DFT results

Within r2SCAN, the (132) facet of V₂Ru₃Si in No. 65 is found to have an electron work function of 4.68 eV.

Within r2SCAN, the (110) facet of MnFeCoNi in No. 216 is found to have a surface energy per unit area of 2.24 J/m2.